* cubic TiN (Fm-3m), Ta randomly substituted for Ti, c = 12.0/100 per lattice site, or 24% relative to Ti sites only: r2SCAN on PBEsol geometries Fermi-level DOS per atom 0.43 states/(eV atom)
* amorphous Ta60Si15C25 (a-Ta60Si15C25), quenched from the melt: DFT (PBEsol) (remark: some light atoms bonded to each other; a learned potential made the glass) DOS(EF) 0.45 states/(eV atom)
* trigonal Cu2Al3 (P-3m1), self-supporting film (orientation (11-20), thickness 0.41 nm), thickness of 2 atomic planes: RPBE on rescaled r2SCAN geometries Fermi-level DOS per atom 0.320 states/(eV atom)
* amorphous Ta72Si18N10 (a-Ta72Si18N10), quenched from the melt: DFT (PBEsol) (remark: a learned potential made the glass) DOS(EF) 0.58 states/(eV atom)
* IrSi (Pnma), free-standing 0.83 nm thick (101) film, 12 atomic layers, both faces Ir-terminated and cut 0.21 Å above the next Si layer: RPBE on rescaled r2SCAN geometries (remark: functionals differ widely on its moments) Fermi-level DOS per atom 0.529 states/(eV atom)
* W2N (I41/amd), free-standing 0.48 nm diameter [001] nanowire, 12 atoms per repeat, as W8N4: RPBE on rescaled r2SCAN geometries (remark: functionals differ widely on its moments) broadened density of states at the Fermi level (EF in the band gap) 0.751 states/(eV atom)
* tetragonal CuAl2 (I4/mcm), self-supporting film (orientation (100), thickness 1.1 nm), 11 atomic layers, Al termination on both faces, as-cut d12 = 1.09 Å to the subsurface Al layer, ordered Cl overlayer on the top face, coverage 3.5 atoms nm⁻²: DFT (r2SCAN) (remark: partly reconstructed from the ideal cut) DOS at EF per conductor atom 0.342 states/(eV atom)
* amorphous Mo72Si18N10 (a-Mo72Si18N10), quenched from the melt: DFT (PBEsol) (remark: a learned potential made the glass) DOS(EF) 0.68 states/(eV atom)
* Au (Fm-3m), free-standing 2.05 nm diameter [110] nanowire, 55 atoms per repeat: DFT (r2SCAN) Fermi-level DOS per atom 0.269 states/(eV atom)
* amorphous Ta60Ti15N25 (a-Ta60Ti15N25), quenched from the melt: DFT (PBEsol) (remark: a learned potential made the glass) DOS(EF) 0.60 states/(eV atom)
* amorphous Ru72Si18O10 (a-Ru72Si18O10), quenched from the melt: r2SCAN on PBEsol geometries (remark: its elements have begun to separate, so it may depend on the cell's size; a learned potential made the glass) DOS(EF) 0.76 states/(eV atom)
* cubic AuAl2 (Fm-3m), self-supporting film (orientation (110), thickness 2.97 nm), thickness of 14 atomic planes: PBEsol + non-self-consistent spin-orbit coupling on rescaled r2SCAN geometries Fermi-level DOS per atom 0.328 states/(eV atom)
* cubic ScAl (Pm-3m), free-standing [110] NW (diameter 0.45 nm), Al2Sc2 per period, 4 atoms in total: RPBE on rescaled r2SCAN geometries (remark: functionals differ widely on its moments) broadened density of states at the Fermi level (EF in the band gap) 0.0551 states/(eV atom)
* tetragonal Pt2Si (I4/mmm), self-supporting film (orientation (101), thickness 2.96 nm), atomic layers: 27, termination: Pt on Si (both surfaces), as-cut outer layer spacing: 0.82 Å: PBEsol on rescaled r2SCAN geometries Fermi-level DOS per atom 0.267 states/(eV atom)
* amorphous Ti45W30N25 (a-Ti45W30N25), quenched from the melt: DFT (PBEsol) (remark: its elements have begun to separate, so it may depend on the cell's size; a learned potential made the glass) DOS(EF) 0.68 states/(eV atom)
* WC (P-6m2), randomly placed Mo atoms on W sites, 2.9 per 100 lattice sites, or 6% of the W sites: LDA on PBEsol geometries Fermi-level DOS per atom 0.16 states/(eV atom)
* cubic CoSi2 (Fm-3m), Cl randomly substituted for Co, c = 12.1/100 per lattice site, or 36% relative to Co sites only: DFT (PBEsol) (remark: the lattice partly rebuilt itself on relaxing; a cell changed shape, which a film might not allow; not fully relaxed) Fermi-level DOS per atom 0.26 states/(eV atom)
* amorphous Ti30W45N25 (a-Ti30W45N25), quenched from the melt: DFT (PBEsol) (remark: its elements have begun to separate, so it may depend on the cell's size; a learned potential made the glass) DOS(EF) 0.60 states/(eV atom)
* cubic Ir (Fm-3m), Ga randomly substituted for Ir, 12.0 defects per 100 lattice sites: LDA on PBEsol geometries Fermi-level DOS per atom 0.86 states/(eV atom)
* cubic Ta (Im-3m), Ga randomly substituted for Ta, 12.0 defects per 100 lattice sites: LDA on PBEsol geometries Fermi-level DOS per atom 0.99 states/(eV atom)
* amorphous Ru45Si30N25 (a-Ru45Si30N25), quenched from the melt: LDA on PBEsol geometries (remark: its elements have begun to separate, so it may depend on the cell's size; not fully relaxed; a learned potential made the glass) DOS(EF) 0.50 states/(eV atom)
* amorphous Ti45Al30N25 (a-Ti45Al30N25), quenched from the melt: DFT (PBEsol) (remark: a learned potential made the glass) DOS(EF) 0.57 states/(eV atom)
* amorphous Ti36Al54N10 (a-Ti36Al54N10), quenched from the melt: DFT (PBEsol) (remark: a learned potential made the glass) DOS(EF) 0.63 states/(eV atom)
* PtAl (P213), free-standing 0.73 nm thick (100) film, 6 atomic layers, both faces Al/Pt-terminated and cut 0.92 Å above the next Al/Pt layer, with 4.2 H atoms/nm² adsorbed in an ordered layer on the top face: RPBE on rescaled r2SCAN geometries DOS at EF per conductor atom 0.340 states/(eV atom)